Simulation summary

formula & symmetry & system & functional & remark & result \\
\hline
Fe$_{3}$Ru$_{3}$TiHf$_{2}$Si$_{3}$ & Imm2 & - & B1WC & - & computed direct band gap 1.404 eV \\
Li$_{3}$K$_{2}$I$_{5}$ & C2/m & +3.6% shear strain between [001] and [010] & HSE06 & - & computed direct band gap 4.904 eV; strain-induced change in total energy 0.933 meV/atom; τ 0.235 GPa \\
Li$_{6}$S$_{2}$Se & I4/mmm & -1.5% biaxial strain in the (001) plane & mBJ & - & computed direct band gap 4.645 eV \\
Si2SnGe & Cc & - & r2SCAN & - & computed direct band gap 0.764 eV \\
HgMg$_{4}$Se$_{2}$Te$_{3}$ & Imm2 & - & PBEsol+U & - & computed direct band gap 1.079 eV \\
MgIn2GeO6 & R3 & - & B3PW91 & - & computed direct band gap 4.058 eV \\
BiAgSrBa & F$\bar{4}$3m & at 2 GPa & rSCAN & doubtful: the gap is so narrow that the bands may be crossed or inverted & computed direct band gap 0.687 eV \\
Pb$_{5}$SeTe$_{4}$ & C2/m & - & HSE06 & - & computed direct band gap 1.085 eV \\